DFT results

With r²SCAN, we obtain for a Ga atom (with a share of the trapped electrons; neighbours O at 1.83, 1.83 and 2.00 Å; nearest metal Ga at 2.42 Å; 1.48 Å from the defect) at an O vacancy with one H 3.6 Å away (charge -1; as H on metal; the missing O was bonded to 2 Ga and 1 Zn; the metals nearest to the vacant site are Ga at 1.5 Å, Ga at 1.6 Å, Zn at 2.1 Å, Ga at 3.2 Å and Ga at 3.2 Å) in amorphous Ga-Zn oxide (Ga:Zn = 2:1) (remark: not checked against measurements; a learned potential made the glass; metals trap two of the electrons; includes a lasting rearrangement of the glass; without the cell's charged background, about 0.2 eV higher per unit of positive charge; with the core hole its sign may differ) an initial-state Ga 1s core-level binding energy shift relative to the Ga average in the defect-free film of -0.43 eV and a Ga 1s binding energy shift in the initial-state approximation, relative to the same atom without the defect of 0.08 eV.
Calculations on a Ga atom (bonded to 5 O; to 4 O without the defect; 2.49 Å from the defect) at interstitial H (charge -1; as a hydroxyl; nearest metals Ga at 2.4 Å, Ga at 2.5 Å, Zn at 2.8 Å, Ga at 2.9 Å and Ga at 3.0 Å) in amorphous gallium-zinc oxide (5:1 Ga:Zn) with r²SCAN (remark: not checked against measurements; a learned potential made the glass; metals trap two of the electrons; includes a lasting rearrangement of the glass; without the cell's charged background, about 0.2 eV higher per unit of positive charge; with the core hole its sign may differ) yield an initial-state Ga 1s core-level binding energy shift relative to the Ga average in the defect-free film of -0.08 eV and a Ga 1s binding energy shift in the initial-state approximation, relative to the same atom without the defect of -0.14 eV.
With r²SCAN, we obtain for a Ga atom (bonded to 4 O; to 5 O without the defect; 2.42 Å from the defect) at an O vacancy holding one H (charge +1; as H on metal; the missing O was bonded to 3 In and 1 Ga; nearest metals In at 2.0 Å, In at 2.1 Å, Ga at 2.4 Å, In at 2.6 Å and In at 3.8 Å) in amorphous indium-gallium oxide (1:1 In:Ga) (remark: not checked against measurements; a learned potential made the glass; without the cell's charged background, about 0.2 eV higher per unit of positive charge; with the core hole its sign may differ) an initial-state Ga 1s core-level binding energy shift relative to the Ga average in the defect-free film of 0.32 eV and a Ga 1s binding energy shift in the initial-state approximation, relative to the same atom without the defect of 0.27 eV.
With r²SCAN, we obtain for a Ga atom (bonded to 4 O; 3.53 Å from the defect) at interstitial H (charge -1; as H on metal; nearest metals In at 1.8 Å, In at 2.0 Å, In at 3.0 Å, In at 3.4 Å and Ga at 3.5 Å) in amorphous indium-gallium oxide (2:1 In:Ga) (remark: not checked against measurements; a learned potential made the glass; usually not the lowest form at this charge; includes a lasting rearrangement of the glass; without the cell's charged background, about 0.2 eV higher per unit of positive charge; with the core hole its sign may differ) an initial-state Ga 1s core-level binding energy shift relative to the Ga average in the defect-free film of -0.54 eV and a Ga 1s binding energy shift in the initial-state approximation, relative to the same atom without the defect of -0.16 eV.
With r²SCAN, we obtain for a Ga atom (bonded to 4 O; 3.89 Å from the defect) at interstitial H (charge -1; as H on metal; nearest metals Ga at 1.6 Å, In at 2.1 Å, Zn at 2.9 Å, Zn at 3.4 Å and Zn at 3.4 Å) in a-InGaZnO (In:Ga:Zn = 1:2:1) (remark: not checked against measurements; a learned potential made the glass; usually not the lowest form at this charge; includes a lasting rearrangement of the glass; without the cell's charged background, about 0.2 eV higher per unit of positive charge; with the core hole its sign may differ) an initial-state Ga 1s core-level binding energy shift relative to the Ga average in the defect-free film of -0.17 eV and a Ga 1s binding energy shift in the initial-state approximation, relative to the same atom without the defect of -0.09 eV.
With r²SCAN, we obtain for a Ga atom (bonded to 5 O; 3.68 Å from the defect) at an O vacancy holding one H (charge +1; as H on metal; the missing O was bonded to 1 In and 2 Ga; nearest metals Ga at 1.9 Å, In at 2.3 Å, Ga at 2.5 Å, Ga at 2.8 Å and Ga at 3.5 Å) in amorphous indium-gallium oxide (1:2 In:Ga) (remark: not checked against measurements; a learned potential made the glass; without the cell's charged background, about 0.2 eV higher per unit of positive charge; with the core hole its sign may differ) an initial-state Ga 1s core-level binding energy shift relative to the Ga average in the defect-free film of -0.23 eV and a Ga 1s binding energy shift in the initial-state approximation, relative to the same atom without the defect of -0.02 eV.
With r²SCAN, we obtain for a Ga atom (neighbours O at 1.81, 1.91, 1.92, 2.02 and 2.02 Å; nearest metal Zn at 2.82 Å) in amorphous gallium-zinc oxide (1:1 Ga:Zn) (pristine structure from quench run 3) (remark: not checked against measurements; a learned potential made the glass) an initial-state Ga 1s core-level binding energy shift relative to the Ga average in the defect-free film of -0.09 eV.
Calculations on a Ga atom (bonded to 4 O; 3.16 Å from the defect) at interstitial H (charge -1; as H on metal; nearest metals Zn at 1.7 Å, Zn at 1.8 Å, Zn at 1.9 Å, Zn at 2.4 Å and Ga at 3.1 Å) in amorphous In-Ga-Zn oxide (In:Ga:Zn = 1:3:6) with r²SCAN (remark: not checked against measurements; a learned potential made the glass; usually not the lowest form at this charge; includes a lasting rearrangement of the glass; without the cell's charged background, about 0.2 eV higher per unit of positive charge; with the core hole its sign may differ) yield an initial-state Ga 1s core-level binding energy shift relative to the Ga average in the defect-free film of -0.19 eV and a Ga 1s binding energy shift in the initial-state approximation, relative to the same atom without the defect of -0.07 eV.